compound & space group & case & functional & remark & substitution energy E$_{sub}$ [eV] \\
\hline
wolframite-type WNiO$_4$ & - & $\mathrm{Sb_{W}}$ center, 1 in 4 & HSE06 hybrid DFT & not the ground state & 5.06 \\
Pd3Ni3GeSi5 & P4mm & Fe substituting for Ni (site 2 of 3), 1 in 12 & DFT (PBEsol) & - & -0.26 \\
O1-NiO2 & P-3m1 & Cu substituting for Ni, 1 in 9 & rVV10 & - & 1.93 \\
Mg2Sn2GeO8 & C2/m & Si substituting for Sn, 1 in 4 & AM05 & doubtful: it includes the strain energy of another functional's geometry & -3.16 \\
Sn$_4$Cu$_3$AgNi$_8$ & No. 123 & $\mathrm{Sb_{Sn}}$ center (next to 4 Ag, 2 Cu and 8 Ni), 1 in 8 & HSE06 hybrid DFT & doubtful: it includes the strain energy of another functional's geometry & 0.01 \\
In$_2$NiY$_6$ & No. 189 & $\mathrm{Ta_{Y}}$ center (14-fold site), 1 in 18 & HSE06 hybrid DFT & - & 1.25 \\
Ni$_3$C & No. 167 & $\mathrm{Br_{C}}$ center, 1 in 8 & r2SCAN+rVV10 & - & 3.70 \\
CuCa$_2$O$_3$ & No. 71 & $\mathrm{Sn_{Ca}}$ center, 1 in 10 & SevenNet-l3i5 (machine-learned potential) & - & 3.85 \\
BiBr & No. 2 & $\mathrm{Pb_{Bi}}$ center (site 1 of 4), 1 in 16 & r2SCAN+D3(BJ) & - & -0.13 \\
AlHf$_3$N & No. 63 & $\mathrm{Se_{N}}$ center, 1 in 6 & DFT (PBEsol) & - & 3.20 \\
SnZn$_2$SiP$_4$ & No. 82 & $\mathrm{In_{Si}}$ center, 1 in 5 & HSE06 hybrid DFT & doubtful: it includes the strain energy of another functional's geometry & 1.35 \\
Au$_2$RhSc & No. 123 & $\mathrm{Nb_{Sc}}$ center, 1 in 8 & r2SCAN+SOC & doubtful: it includes the strain energy of another functional's geometry & 2.86 \\
HfRuCoAl & F-43m & Sn substituting for Al, 1 in 8 & MS-PBEl & doubtful: it includes the strain energy of another functional's geometry & 1.10 \\
PdNbSi & No. 62 & $\mathrm{Pt_{Pd}}$ center, 1 in 8 & optB88-vdW & doubtful: it includes the strain energy of another functional's geometry & -0.40 \\
ZnMg$_7$O$_8$ & No. 8 & $\mathrm{S_{O}}$ center (site 3 of 8), 1 in 32 & HSE06 hybrid DFT & doubtful: it includes the strain energy of another functional's geometry & 3.00 \\
TaSi$_2$ & No. 151 & vanadium substituting for silicon, 1 in 18 & OFR2 & doubtful: it includes the strain energy of another functional's geometry & 1.25 \\
IrO2 & P42/mnm & As substituting for O, 1 in 16 & r2SCAN meta-GGA & doubtful & 4.06 \\
GaCuTi$_4$N$_2$ & No. 187 & $\mathrm{Au_{Cu}}$ center, 1 in 4 & DFT (PBEsol) & - & -1.10 \\
Al$_2$Ca$_3$P$_4$ & No. 15 & $\mathrm{Zn_{Al}}$ center, 1 in 8 & r2SCAN meta-GGA & - & 1.56 \\
D019 Ir$_3$W & - & $\mathrm{Au_{Ir}}$ center, 1 in 18 & MS1 & doubtful: it includes the strain energy of another functional's geometry & 1.82 \\
La3Au2Ag3 & P31m & Pd substituting for Au, 1 in 6 & r2SCAN meta-GGA & - & -0.01 \\
Al$_2$Cu$_4$HfCa & No. 187 & $\mathrm{Mo_{Hf}}$ center, 1 in 4 & vdW-DF3-opt1 & doubtful: it includes the strain energy of another functional's geometry & 1.73 \\
IrRb$_2$CsO$_4$ & No. 119 & $\mathrm{N_{O}}$ center, 1 in 16 & r2SCAN meta-GGA & - & 3.19 \\
TiAl5 & C2/m & In substituting for Al (site 1 of 3), 1 in 30 & DFT (PBEsol) & - & 0.68 \\
Li$_2$K$_2$SSe & No. 99 & $\mathrm{As_{S}}$ center, 1 in 4 & SevenNet-0 (machine-learned potential) & - & 2.27 \\
AlAgGeO$_4$ & No. 82 & $\mathrm{Pb_{Al}}$ center, 1 in 5 & MACE-MPA-0 (machine-learned potential) & - & 5.88 \\
beta′-MoO$_3$ & No. 14 & $\mathrm{Co_{Mo}}$ center (site 1 of 2), 1 in 8 & r2SCAN+rVV10 & doubtful: it includes the strain energy of another functional's geometry & 7.98 \\
TaLaBa$_2$O$_6$ & No. 148 & $\mathrm{Na_{Ta}}$ center, 1 in 4 & r2SCAN+rVV10 & doubtful: it includes the strain energy of another functional's geometry & 14.03 \\
AlB2-type ScB$_2$ & - & $\mathrm{Ru_{Sc}}$ center, 1 in 8 & PET-OMAD-S (machine-learned potential) & - & 1.56 \\
MoZrSe$_3$Te & No. 156 & $\mathrm{S_{Se}}$ center (site 3 of 3), 1 in 12 & HSE06 hybrid DFT & doubtful: it includes the strain energy of another functional's geometry & -0.44 \\
Ga7N2P2As3 & P1 & C substituting for N (site 2 of 2), 1 in 4 & DFT-LDA & doubtful: it includes the strain energy of another functional's geometry & 2.21 \\
TaAt$_4$ & No. 12 & $\mathrm{Te_{At}}$ center (site 3 of 3), 1 in 24 & HSE06+D3(BJ) & doubtful: it includes the strain energy of another functional's geometry & 1.36 \\